According to transition-state theory on ωB97M-V//r2SCAN+rVV10, the reaction O-H* + Ru(EtCp)(dmpd) → O-Ru(dmpd)* + EtCpH (Ru(EtCp)(dmpd) = (2,4-dimethylpentadienyl)(ethylcyclopentadienyl)ruthenium) on amorphous SiO2 with 4.1×10¹⁴ OH/cm² (1.45 nm² surface unit cell, gas-phase pressure of 10 Pa) (remark: r2SCAN+rVV10 missed its lab check on sticking probabilities; an approximate top, which may be no true saddle; one patch of a glass that a learned potential made; the saddle may be that of another motion; the slab has a lower form; with estimated vibrations) has a log k (base 10, k in s⁻¹) for the surface reaction from the adsorbed state at 250 °C of -2.5.